Simulation summary

Within DFT-LDA, In2Ni2BiSb (space group P-4m2) (remark: doubtful: it includes the strain energy of another functional's geometry) is found to have an energy relative to the composition-weighted average of InNiSb and InNiBi in their F-43m forms of 0.605 meV atom⁻¹.